Simulation summary

monoclinic CsPHS₃ (Cm) | r²SCAN+rVV10 | average atomic basin volume of cesium from Bader analysis 37.3 Å^3 | average atomic basin volume of phosphorus from Bader analysis 10.9 Å^3 | average atomic basin volume of hydrogen from Bader analysis 4.4 Å^3 | average atomic basin volume of sulfur from Bader analysis 32.1 Å^3
CaCuSi2 (Cmcm) | DFT (r2SCAN) | average atomic basin volume of calcium from Bader analysis 13.1 Å^3 | average atomic basin volume of copper from Bader analysis 15.7 Å^3 | average atomic basin volume of silicon from Bader analysis 20.5 Å^3
tetragonal Zn₂Ni₂Ca (I4/mmm) | DFT (r2SCAN) | average atomic basin volume of calcium from Bader analysis 13.5 Å^3 | average atomic basin volume of nickel from Bader analysis 17.0 Å^3 | average atomic basin volume of zinc from Bader analysis 16.8 Å^3
Tl2Hg2PdBr8 (C2/m) | r²SCAN+rVV10 | average atomic basin volume of thallium from Bader analysis 30.4 Å^3 | average atomic basin volume of mercury from Bader analysis 23.8 Å^3 | average atomic basin volume of palladium from Bader analysis 18.8 Å^3 | average atomic basin volume of bromine from Bader analysis 32.7 Å^3
monoclinic NpSc₂Na₂Se₆ (C2/m) | r²SCAN+rVV10 | average atomic basin volume of sodium from Bader analysis 9.5 Å^3 | average atomic basin volume of scandium from Bader analysis 10.8 Å^3 | average atomic basin volume of neptunium from Bader analysis 19.8 Å^3 | average atomic basin volume of selenium from Bader analysis 36.4 Å^3
orthorhombic MgSc₂ (Cmcm) | DFT (r2SCAN) | average atomic basin volume of scandium from Bader analysis 22.4 Å^3 | average atomic basin volume of magnesium from Bader analysis 27.0 Å^3
triclinic C₂₄H₂₄N₁₀O₂Pd (P1̄) | r²SCAN+rVV10 | average atomic basin volume of palladium from Bader analysis 20.4 Å^3 | average atomic basin volume of carbon from Bader analysis 9.6 Å^3 | average atomic basin volume of oxygen from Bader analysis 19.1 Å^3 | average atomic basin volume of nitrogen from Bader analysis 15.0 Å^3 | average atomic basin volume of hydrogen from Bader analysis 5.0 Å^3
Ti2TaAl (Cmcm) | DFT (r2SCAN) | average atomic basin volume of titanium from Bader analysis 12.1 Å^3 | average atomic basin volume of tantalum from Bader analysis 23.6 Å^3 | average atomic basin volume of aluminum from Bader analysis 19.0 Å^3
La8Y2Mg (C2/m) | DFT (r2SCAN) | average atomic basin volume of lanthanum from Bader analysis 36.5 Å^3 | average atomic basin volume of yttrium from Bader analysis 36.1 Å^3 | average atomic basin volume of magnesium from Bader analysis 33.0 Å^3
tetragonal Al₆Au₂Ba₂Si₃ (I4mm) | DFT (r2SCAN) | average atomic basin volume of barium from Bader analysis 24.8 Å^3 | average atomic basin volume of gold from Bader analysis 35.8 Å^3 | average atomic basin volume of aluminum from Bader analysis 9.7 Å^3 | average atomic basin volume of silicon from Bader analysis 30.1 Å^3
hexagonal Rh₃LaSi₂ (P6/mmm) | DFT (r2SCAN) | average atomic basin volume of lanthanum from Bader analysis 20.2 Å^3 | average atomic basin volume of rhodium from Bader analysis 18.5 Å^3 | average atomic basin volume of silicon from Bader analysis 12.0 Å^3
YMg2Pd5 (I4/mmm) | DFT (r2SCAN) | average atomic basin volume of yttrium from Bader analysis 13.5 Å^3 | average atomic basin volume of magnesium from Bader analysis 5.4 Å^3 | average atomic basin volume of palladium from Bader analysis 21.4 Å^3
Ti3CoNi2 (P4/mmm) | DFT (r2SCAN) | average atomic basin volume of titanium from Bader analysis 10.1 Å^3 | average atomic basin volume of cobalt from Bader analysis 16.3 Å^3 | average atomic basin volume of nickel from Bader analysis 16.9 Å^3
monoclinic IrLaC₂ (Cc) | DFT (r2SCAN) | average atomic basin volume of lanthanum from Bader analysis 19.6 Å^3 | average atomic basin volume of iridium from Bader analysis 20.1 Å^3 | average atomic basin volume of carbon from Bader analysis 10.6 Å^3
Mg2WRh5B2 (P4/mbm) | DFT (r2SCAN) | average atomic basin volume of magnesium from Bader analysis 5.4 Å^3 | average atomic basin volume of tungsten from Bader analysis 14.8 Å^3 | average atomic basin volume of rhodium from Bader analysis 18.2 Å^3 | average atomic basin volume of boron from Bader analysis 7.3 Å^3
orthorhombic UY₄P₅ (Immm) | DFT (r2SCAN) | average atomic basin volume of yttrium from Bader analysis 15.1 Å^3 | average atomic basin volume of uranium from Bader analysis 20.8 Å^3 | average atomic basin volume of phosphorus from Bader analysis 29.5 Å^3